First-principles data

We ran ωB97X-D3(BJ) on gaseous LaCl3(NMe3) (name: trichloro(trimethylamine)lanthanum) and found that its charge on the La atom from Hirshfeld population analysis (HPA) is 0.73 e, its net charge on each Cl atom from Hirshfeld population analysis is -0.35 e and its Hirshfeld group charge on the Me3N ligand is 0.33 e.